Calculated properties

| Compound | System | Functional | Remark | Result |
|---|---|---|---|---|
| amorphous oxide with a metal composition of In:Ga:Zn = 3:1:1 | O atom (bonded to 2 In and 2 Zn at 1.99 to 2.18 Å), defect-free quenched configuration #6 | r²SCAN with semicore states | such values missed their lab check; a learned potential made the glass | ¹⁷O quadrupole coupling constant (C_Q) -1.94 MHz |
| amorphous In-Ga-O with In:Ga = 3:1 | O atom (bonded to 4 In; 2.83 Å from the defect) at an O vacancy (charge 0; the missing O was bonded to 3 In and 1 Ga; nearest metals In at 1.8 Å, In at 2.0 Å, Ga at 2.1 Å, In at 2.7 Å and Ga at 3.7 Å) | HSE06 on r²SCAN geometries | such values missed their lab check; a learned potential made the glass; it may ionize in a larger cell | ¹⁷O quadrupole coupling constant (C_Q) 2.89 MHz |
| amorphous InGaZnO4 | O atom (bonded to 2 In and 2 Zn; 2.68 Å from the defect) at an O vacancy with one H 4.2 Å away (charge -1; as H on metal; the missing O was bonded to 2 In, 1 Ga and 1 Zn; the metals nearest to the vacant site are In at 1.6 Å, In at 2.0 Å, Zn at 2.2 Å, Ga at 3.3 Å and Ga at 3.4 Å) | r2SCAN meta-GGA | such values missed their lab check; a learned potential made the glass; metals trap two of the electrons, and in HSE06 such forms are almost never as stable as charge +1; the sign means little, as η is near 1 | ¹⁷O quadrupole coupling constant (C_Q) -2.50 MHz; electric-field-gradient (EFG) asymmetry η 1 |
| amorphous In-Zn-O with In:Zn = 1:1 | O atom (bonded to 3 In and 1 Zn; to 3 In without the defect; 3.61 Å from the defect) at interstitial H (charge -1; as a hydroxyl; nearest metals Zn at 2.6 Å, Zn at 2.6 Å, In at 2.7 Å, In at 2.7 Å and Zn at 3.0 Å) | HSE06 on r²SCAN geometries | such values missed their lab check; a learned potential made the glass; it may ionize in a larger cell; metals trap two of the electrons, and in HSE06 such forms are almost never as stable as charge +1; includes a lasting rearrangement of the glass | ¹⁷O quadrupole coupling constant (C_Q) 5.43 MHz |
| amorphous In-Ga-O with In:Ga = 1:5 | O atom (bonded to 1 In and 2 Ga; 3.66 Å from the defect) at interstitial H (charge +1; as a hydroxyl; nearest metals Ga at 2.3 Å, Ga at 2.6 Å, Ga at 2.8 Å, Ga at 2.8 Å and Ga at 2.8 Å) | LAK on r²SCAN geometries | such values missed their lab check; a learned potential made the glass | ¹⁷O quadrupole coupling constant (C_Q) 5.08 MHz |
| amorphous Ga-Zn-O with Ga:Zn = 1:5 | O atom (bonded to 4 Zn at 1.81 to 2.41 Å), defect-free quenched configuration #7 | r²SCAN with semicore states | such values missed their lab check; a learned potential made the glass | ¹⁷O quadrupole coupling constant (C_Q) 3.65 MHz |
| amorphous In-Ga oxide (In:Ga = 1:1) | O atom (bonded to 1 In and 2 Ga; 3.39 Å from the defect) at an O vacancy holding one H (charge -1; as H on metal; the missing O was bonded to 4 In; nearest metals In at 2.0 Å, In at 2.1 Å, In at 2.3 Å, In at 2.4 Å and In at 3.8 Å) | LAK on r²SCAN geometries | such values missed their lab check; a learned potential made the glass; it may ionize in a larger cell; metals trap two of the electrons, and in HSE06 such forms are almost never as stable as charge +1 | ¹⁷O quadrupole coupling constant (C_Q) 4.87 MHz |
| amorphous oxide with a metal composition of In:Ga:Zn = 5:1:6 | O atom (bonded to 2 In and 1 Ga; 3.75 Å from the defect) at an O vacancy with one H 3.3 Å away (charge -1; as H on metal; the missing O was bonded to 2 In and 2 Zn; the metals nearest to the vacant site are In at 1.6 Å, Zn at 1.8 Å, Zn at 2.0 Å, Zn at 2.3 Å and Zn at 3.6 Å) | r2SCAN meta-GGA | such values missed their lab check; a learned potential made the glass; it may ionize in a larger cell; metals trap two of the electrons, and in HSE06 such forms are almost never as stable as charge +1 | ¹⁷O quadrupole coupling constant (C_Q) -5.59 MHz; electric-field-gradient (EFG) asymmetry η 0.64 |
| amorphous In-Ga-Zn oxide (In:Ga:Zn = 1:2:1) | O atom (bonded to 1 In and 2 Ga at 1.86 to 2.19 Å), defect-free, quenched sample 8 | LAK on r²SCAN geometries | such values missed their lab check; a learned potential made the glass | ¹⁷O quadrupole coupling constant (C_Q) 4.85 MHz |
| amorphous Ga-Zn oxide (Ga:Zn = 2:1) | O atom (bonded to 2 Ga and 1 Zn at 1.80 to 1.99 Å) (the higher in coupling of 2 such), defect-free, quenched sample 3 | LAK on r²SCAN geometries | such values missed their lab check; a learned potential made the glass | ¹⁷O quadrupole coupling constant (C_Q) 5.33 MHz |
| amorphous In-Zn-O with In:Zn = 1:3 | O atom (bonded to 2 In and 1 Zn; to 2 In and 2 Zn without the defect; 1.64 Å from the defect) at interstitial H (charge +1; as a hydroxyl; nearest metals Zn at 2.2 Å, Zn at 2.5 Å, In at 2.7 Å, In at 2.8 Å and Zn at 2.8 Å) | HSE06 on r²SCAN geometries | such values missed their lab check; a learned potential made the glass | ¹⁷O quadrupole coupling constant (C_Q) 3.06 MHz |
| amorphous In-Ga-Zn oxide (In:Ga:Zn = 10:1:1) | O atom (bonded to 3 In and 1 Ga; to 2 In and 1 Ga without the defect; 2.65 Å from the defect) at interstitial H (charge -1; as H on metal; nearest metals In at 1.9 Å, In at 2.2 Å, Ga at 2.9 Å, Zn at 2.9 Å and In at 3.1 Å) | LAK on r²SCAN geometries | such values missed their lab check; a learned potential made the glass; usually not the lowest form at this charge | ¹⁷O quadrupole coupling constant (C_Q) 2.34 MHz |
| amorphous oxide with a metal composition of In:Ga:Zn = 2:1:3 | O atom (bonded to 2 In and 1 Ga; 2.96 Å from the defect) at an O vacancy (charge 0; the missing O was bonded to 2 In and 1 Zn; nearest metals In at 2.0 Å, Zn at 2.3 Å, In at 2.6 Å, Zn at 2.6 Å and In at 3.0 Å) | LAK on r²SCAN geometries | such values missed their lab check; a learned potential made the glass; it may ionize in a larger cell; the sign means little, as η is near 1 | ¹⁷O quadrupole coupling constant (C_Q) 4.66 MHz |
| amorphous oxide with a metal composition of In:Ga:Zn = 1:4:1 | O atom (bonded to 1 In, 1 Ga and 1 Zn; 2.77 Å from the defect) at an O vacancy holding one H (charge -1; as H on metal; the missing O was bonded to 2 Ga and 1 Zn; nearest metals Zn at 1.6 Å, Ga at 1.7 Å, Ga at 1.9 Å, Ga at 3.2 Å and Ga at 3.2 Å) | r2SCAN meta-GGA | such values missed their lab check; a learned potential made the glass; metals trap two of the electrons, and in HSE06 such forms are almost never as stable as charge +1 | ¹⁷O quadrupole coupling constant (C_Q) 5.77 MHz; electric-field-gradient (EFG) asymmetry η 0.21 |
| amorphous oxide with a metal composition of In:Ga:Zn = 1:1:2 | O atom (bonded to 1 In, 1 Ga and 2 Zn; 3.20 Å from the defect) at an O vacancy (charge 0; the missing O was bonded to 2 In and 2 Zn; nearest metals Zn at 1.6 Å, In at 1.9 Å, In at 2.4 Å, Zn at 2.6 Å and Ga at 3.3 Å) | r2SCAN meta-GGA | such values missed their lab check; a learned potential made the glass | ¹⁷O quadrupole coupling constant (C_Q) 3.89 MHz; electric-field-gradient (EFG) asymmetry η 0.55 |
| amorphous In-Ga-Zn oxide (In:Ga:Zn = 1:1:4) | O atom (bonded to 1 In, 1 Ga and 1 Zn; 3.27 Å from the defect) at an O vacancy (charge +2; the missing O was bonded to 1 In and 3 Zn; nearest metals Zn at 1.8 Å, Zn at 2.0 Å, Zn at 2.2 Å, In at 2.4 Å and Ga at 3.5 Å) | r2SCAN meta-GGA | such values missed their lab check; a learned potential made the glass | ¹⁷O quadrupole coupling constant (C_Q) 3.78 MHz; electric-field-gradient (EFG) asymmetry η 0.11 |
| amorphous Ga-Zn-O with Ga:Zn = 5:1 | O atom (bonded to 2 Ga and 1 Zn; 3.77 Å from the defect) at interstitial H (charge +1; as a hydroxyl; nearest metals Ga at 2.4 Å, Ga at 2.5 Å, Ga at 2.5 Å, Zn at 3.0 Å and Ga at 3.1 Å) | r2SCAN meta-GGA | such values missed their lab check; a learned potential made the glass | ¹⁷O quadrupole coupling constant (C_Q) 6.26 MHz; electric-field-gradient (EFG) asymmetry η 0.09 |
| amorphous oxide with a metal composition of In:Ga:Zn = 4:2:3 | O atom (bonded to 2 In and 1 Zn; 3.70 Å from the defect) at an O vacancy (charge +2; the missing O was bonded to 4 In; nearest metals In at 2.3 Å, In at 2.5 Å, In at 2.6 Å, Zn at 3.2 Å and In at 3.4 Å) | LAK on r²SCAN geometries | such values missed their lab check; a learned potential made the glass | ¹⁷O quadrupole coupling constant (C_Q) 4.56 MHz |
| amorphous In-Ga-O with In:Ga = 1:2 | O atom (bonded to 1 In and 2 Ga; 3.17 Å from the defect) at an O vacancy (charge +2; the missing O was bonded to 2 Ga; nearest metals Ga at 2.2 Å, Ga at 2.7 Å, Ga at 2.9 Å, In at 3.4 Å and In at 3.5 Å) | r2SCAN meta-GGA | such values missed their lab check; a learned potential made the glass | ¹⁷O quadrupole coupling constant (C_Q) 5.06 MHz; electric-field-gradient (EFG) asymmetry η 0.40 |
| amorphous oxide with a metal composition of In:Ga:Zn = 1:3:6 | O atom (bonded to 1 In, 1 Ga and 2 Zn; 3.04 Å from the defect) at an O vacancy holding one H (charge +1; as H on metal; the missing O was bonded to 1 Ga and 2 Zn; nearest metals Zn at 1.8 Å, Ga at 1.8 Å, Ga at 2.8 Å, Zn at 2.9 Å and Zn at 3.4 Å) | LAK on r²SCAN geometries | such values missed their lab check; a learned potential made the glass | ¹⁷O quadrupole coupling constant (C_Q) 1.48 MHz |
| amorphous In-Ga-Zn oxide (In:Ga:Zn = 2:3:1) | O atom (bonded to 1 In and 2 Ga; 3.48 Å from the defect) at an O vacancy (charge 0; the missing O was bonded to 2 In, 1 Ga and 1 Zn; nearest metals Zn at 1.4 Å, In at 1.8 Å, In at 2.3 Å, Ga at 2.7 Å and Ga at 3.8 Å) | LAK on r²SCAN geometries | such values missed their lab check; a learned potential made the glass | ¹⁷O quadrupole coupling constant (C_Q) 3.45 MHz |
| amorphous oxide with a metal composition of In:Ga:Zn = 5:1:3 | O atom (bonded to 2 In and 2 Zn; 3.80 Å from the defect) at an O vacancy (charge +2; the missing O was bonded to 3 In and 1 Zn; nearest metals Zn at 2.2 Å, In at 2.4 Å, In at 2.5 Å, In at 2.6 Å and In at 3.0 Å) | r2SCAN meta-GGA | such values missed their lab check; a learned potential made the glass; the sign means little, as η is near 1 | ¹⁷O quadrupole coupling constant (C_Q) -2.46 MHz; electric-field-gradient (EFG) asymmetry η 0.94 |
| amorphous In-Ga-O with In:Ga = 2:1 | O atom (bonded to 3 In and 1 Ga; 3.22 Å from the defect) at an O vacancy (charge 0; the missing O was bonded to 2 In and 2 Ga; nearest metals In at 1.8 Å, Ga at 1.8 Å, In at 2.1 Å, Ga at 2.3 Å and Ga at 3.7 Å) | LAK on r²SCAN geometries | such values missed their lab check; a learned potential made the glass | ¹⁷O quadrupole coupling constant (C_Q) 2.08 MHz |
| amorphous oxide with a metal composition of In:Ga:Zn = 2:1:2 | O atom (bonded to 2 In, 1 Ga and 1 Zn; 2.60 Å from the defect) at interstitial H (charge -1; as H on metal; nearest metals Zn at 1.6 Å, Ga at 1.8 Å, In at 2.8 Å, In at 3.1 Å and In at 3.3 Å) | HSE06 on r²SCAN geometries | such values missed their lab check; a learned potential made the glass; usually not the lowest form at this charge | ¹⁷O quadrupole coupling constant (C_Q) -2.90 MHz |
| amorphous Ga-Zn-O with Ga:Zn = 1:1 | O atom (bonded to 2 Ga and 1 Zn; 2.89 Å from the defect) at an O vacancy (charge +2; the missing O was bonded to 2 Ga and 1 Zn; nearest metals Ga at 2.7 Å, Ga at 3.2 Å, Ga at 3.3 Å, Zn at 3.4 Å and Ga at 3.5 Å) | r2SCAN meta-GGA | such values missed their lab check; a learned potential made the glass; includes a lasting rearrangement of the glass | ¹⁷O quadrupole coupling constant (C_Q) 5.18 MHz; electric-field-gradient (EFG) asymmetry η 0.86 |
| amorphous In-Zn-O with In:Zn = 1:5 | O atom (bonded to 1 In and 3 Zn; 2.61 Å from the defect) at interstitial H (charge +1; as a hydroxyl; nearest metals Zn at 2.4 Å, Zn at 2.4 Å, Zn at 2.5 Å, Zn at 2.8 Å and Zn at 2.8 Å) | r2SCAN meta-GGA | such values missed their lab check; a learned potential made the glass | ¹⁷O quadrupole coupling constant (C_Q) -2.46 MHz; electric-field-gradient (EFG) asymmetry η 0.56 |
| amorphous oxide with a metal composition of In:Ga:Zn = 3:2:1 | O atom (bonded to 2 In and 2 Ga; 2.00 Å from the defect) at an O vacancy with one H 2.4 Å away (charge -1; as H on metal; the missing O was bonded to 1 In, 1 Ga and 2 Zn; the metals nearest to the vacant site are In at 1.7 Å, In at 1.9 Å, Ga at 2.5 Å, In at 2.5 Å and In at 3.4 Å) | HSE06 on r²SCAN geometries | such values missed their lab check; a learned potential made the glass; it may ionize in a larger cell; metals trap two of the electrons, and in HSE06 such forms are almost never as stable as charge +1 | ¹⁷O quadrupole coupling constant (C_Q) -4.86 MHz |
| Ga2O3 in the amorphous state | O atom (bonded to 3 Ga; to 4 Ga without the defect; 2.32 Å from the defect) at an O vacancy (charge 0; the missing O was bonded to 3 Ga; nearest metals Ga at 1.7 Å, Ga at 1.7 Å, Ga at 2.1 Å, Ga at 3.1 Å and Ga at 3.2 Å) | r2SCAN meta-GGA | such values missed their lab check; a learned potential made the glass | ¹⁷O quadrupole coupling constant (C_Q) 4.46 MHz; electric-field-gradient (EFG) asymmetry η 0.28 |
| amorphous Ga-Zn-O with Ga:Zn = 1:2 | O atom (bonded to 1 Ga and 2 Zn at 1.83 to 2.00 Å), defect-free quenched configuration #7 | r²SCAN with semicore states | such values missed their lab check; a learned potential made the glass | ¹⁷O quadrupole coupling constant (C_Q) 3.28 MHz |
| amorphous In-Zn oxide (In:Zn = 1:2) | O atom (bonded to 1 In and 2 Zn; to 1 In and 3 Zn without the defect; 1.75 Å from the defect) at interstitial H (charge +1; as a hydroxyl; nearest metals Zn at 2.3 Å, Zn at 2.5 Å, Zn at 2.5 Å, In at 2.6 Å and Zn at 2.7 Å) | r2SCAN meta-GGA | such values missed their lab check; a learned potential made the glass | ¹⁷O quadrupole coupling constant (C_Q) 4.83 MHz; electric-field-gradient (EFG) asymmetry η 0.07 |
| amorphous In-Zn-O with In:Zn = 5:1 | O atom (bonded to 3 In at 2.05 to 2.15 Å), defect-free quenched configuration #6 | LAK on r²SCAN geometries | such values missed their lab check; a learned potential made the glass | ¹⁷O quadrupole coupling constant (C_Q) 3.90 MHz |
| amorphous oxide with a metal composition of In:Ga:Zn = 1:3:2 | O atom (bonded to 2 Ga and 1 Zn; 2.87 Å from the defect) at an O vacancy holding one H (charge +1; as H on metal; the missing O was bonded to 2 Ga and 1 Zn; nearest metals Ga at 1.8 Å, Ga at 1.9 Å, Zn at 2.2 Å, Ga at 2.9 Å and Zn at 3.4 Å) | r2SCAN meta-GGA | such values missed their lab check; a learned potential made the glass | ¹⁷O quadrupole coupling constant (C_Q) 5.62 MHz; electric-field-gradient (EFG) asymmetry η 0.63 |